| formula | case | method | remark | result |
|---|---|---|---|---|
| reduced-density amorphous InGaZnO₄ (ρ = 4.75 g cm⁻³) | O atom (bonded to 1 In and 2 Ga; 2.65 Å from the defect) at an O vacancy holding one H (charge +1; as H on metal; the missing O was bonded to 2 In, 1 Ga and 1 Zn; nearest metals Ga at 2.0 Å, In at 2.0 Å, In at 2.5 Å, Zn at 2.8 Å and Zn at 3.5 Å) | DFT (r2SCAN) | not checked against measurements; a learned potential made the glass; without the cell's charged background, about 0.2 eV higher per unit of positive charge; with the core hole its sign may differ | ΔE_B(O 1s, initial state) with respect to the pristine-film O average 0.14 eV; initial-state O 1s core-level shift (CLS) from the same atom's binding energy in the pristine structure 0.02 eV |
| amorphous InGaZnO₄ with an amorphous HfO₂ overlayer | model's only O atom bonded to two Zn, one Ga and one Hf in the amorphous InGaZnO4 in a stack | PBEsol on HSE06 geometries | atoms' shifts narrowly missed their lab check; one small model of the interface | initial-state contribution to the O 1s binding-energy shift, measured from the mean line inside amorphous InGaZnO₄ 0.09 eV |